Simulation summary

the bands' velocities (r2SCAN, with PBEsol's spin-orbit correction) predicts that rhombohedral W6Mo [R-3, rhombohedral] has a plasma energy ħω_p (r2SCAN) of 6.30 eV. r2SCAN meta-GGA gives CsMg4P3 [P4/mmm] a lattice thermal conductivity κa at 300 K from r2SCAN BTE calculations of 4.71 W m-1 K-1, a b-axis κl at T = 300 K obtained by solving the BTE with the r²SCAN functional of 4.71 W m-1 K-1, a c-axis lattice thermal conductivity at 300 K from the Boltzmann transport equation with r2SCAN of 1.13 W m-1 K-1, a phonon mean free path at 50% cumulative lattice thermal conductivity at 300 K (BTE, r2SCAN) of 12.0 nm, a mean κ_lat at 300 K with no phonon–isotope scattering (r2SCAN phonon BTE) of 3.59 W m-1 K-1 and a four-phonon scattering fraction for heat-carrying modes at 300 K from the Boltzmann transport equation with r2SCAN of 16.6 %. Meep, on r2SCAN gives ScTi2N [Cmmm] a polarization contrast ratio of the wire grid at a wavelength of 365 nm of 20.5 dB and a transmittance of the wire-grid polarizer at 365 nm of 64 %. r2SCAN0 gives CaAl12O19 [P63/mmc] a V/N of 9.0 A^3/atom. AMSET without the carriers' screening of phonons (r2SCAN's bands fitted to HSE06's, with spin-orbit coupling) predicts that tetragonal strontium phosphide (Sr3P2) [I-42d, tetragonal] has a Fröhlich scattering fraction for electrons in the impurity-free crystal at 600 K of 95 %, a best-to-worst-axis S²σ ratio at 600 K from AMSET, at the electron concentration that maximizes the best-axis S²σ of 2.8, a peak n-type thermoelectric power factor S²σ at 600 K along the most favorable axis, from AMSET of 2.2 μW/(cm K²), an electron conductivity σn at 600 K (10¹⁹ electrons/cm³, AMSET) of 20 S/cm and a μe (n = 10¹⁹ cm⁻³, 600 K, AMSET) of 13 cm²/(V s). r2SCAN meta-GGA gives monoclinic Ca2FeNbO6 [P21/c, monoclinic] a largest local moment of 3.92 μ_B, a volume magnetization μ0M of 0.00 T and an energy change from FM to the most stable non-FM ordering of -30 meV per magnetic atom. r2SCAN+rVV10 predicts that trigonal La2TeS2 [P-3m1, trigonal] has a lattice thermal conductivity κa at 300 K from r2SCAN BTE calculations of 4.65 W m-1 K-1, a b-axis κl at T = 300 K obtained by solving the BTE with the r²SCAN functional of 4.65 W m-1 K-1, a c-axis lattice thermal conductivity at 300 K from the Boltzmann transport equation with r2SCAN of 5.42 W m-1 K-1, a phonon mean free path at 50% cumulative lattice thermal conductivity at 300 K (BTE, r2SCAN) of 35.1 nm, a mean κ_lat at 300 K with no phonon–isotope scattering (r2SCAN phonon BTE) of 4.97 W m-1 K-1 and a four-phonon scattering fraction for heat-carrying modes at 300 K from the Boltzmann transport equation with r2SCAN of 9.0 %. r2SCAN+rVV10 predicts that tetragonal Mg3MnTe4 [P-4m2, tetragonal] has a crystal density of 4.04 g cm⁻³, an energy relative to the most stable decomposition products of 10 meV/atom and a cohesive energy of the solid of 3.27 eV atom⁻¹.